r²SCAN+rVV10 gives a surface Ru atom (bonded to 9 Ru, and to O of the adsorbate; 0.1 Å above the adsorbate-free surface's top heavy atom; one of 3 alike) beside the adsorbed product of the step OMe* → O* + CH3* (earlier: OMe is adsorbed alone) on clean Ru(0001) (adsorbate coverage of 0.99 per nm²) (remark: the product may have lower forms) a shortest bond length Ru-Ru of 2.58 Å, a longest bond length Ru-Ru of 2.86 Å and a bond length Ru-O (to the adsorbate) of 1.99 Å.